{"compound": "BaSrInSbO6", "space_group": "F-43m, cubic", "method": "r2SCAN meta-GGA", "isotropic average of the electronic dielectric tensor": 4.04}
{"compound": "MgCdSi2As4", "space_group": "I-4, tetragonal", "method": "r2SCAN meta-GGA", "isotropic average of the electronic dielectric tensor": 9.95}
{"compound": "NaLa(SO4)2·H2O", "space_group": "P3121, trigonal", "method": "r2SCAN meta-GGA", "isotropic average of the electronic dielectric tensor": 2.55}
{"compound": "silver nitrate", "space_group": "R3m, rhombohedral", "method": "r2SCAN meta-GGA", "isotropic average of the electronic dielectric tensor": 3.30}
{"compound": "Ta2W2O11", "space_group": "C2, monoclinic", "method": "r2SCAN meta-GGA", "isotropic average of the electronic dielectric tensor": 3.74}
{"compound": "AgInP2Se6", "space_group": "P-31c, trigonal", "method": "r2SCAN meta-GGA", "isotropic average of the electronic dielectric tensor": 7.90, "average static dielectric constant": 12.8, "average polar phonon energy [meV]": 18, "mean energy of the phonon modes ⟨E_ph⟩ [meV]": 21}
{"compound": "Mg2ZnSb2", "space_group": "P3m1, trigonal", "method": "r2SCAN meta-GGA", "isotropic average of the electronic dielectric tensor": 14.53}
{"compound": "ordered W0.25Mo0.75S2", "space_group": "P-6m2, hexagonal", "method": "r2SCAN meta-GGA", "isotropic average of the electronic dielectric tensor": 11.50, "average static dielectric constant": 11.5, "average polar phonon energy [meV]": 49, "mean energy of the phonon modes ⟨E_ph⟩ [meV]": 36}
{"compound": "ordered In2.5Ga0.5F4", "space_group": "I-4, tetragonal", "method": "r2SCAN meta-GGA", "isotropic average of the electronic dielectric tensor": 4.32}
{"compound": "Cu2ZnGeSe4", "space_group": "I-4", "method": "r2SCAN meta-GGA", "isotropic average of the electronic dielectric tensor": 11.82}
{"compound": "rhodium vanadate", "space_group": "I41md, tetragonal", "method": "r2SCAN meta-GGA", "isotropic average of the electronic dielectric tensor": 15.58}
{"compound": "barium tritelluride", "space_group": "P-421m, tetragonal", "method": "r2SCAN meta-GGA", "isotropic average of the electronic dielectric tensor": 11.30, "average static dielectric constant": 21.5, "average polar phonon energy [meV]": 13, "mean energy of the phonon modes ⟨E_ph⟩ [meV]": 11}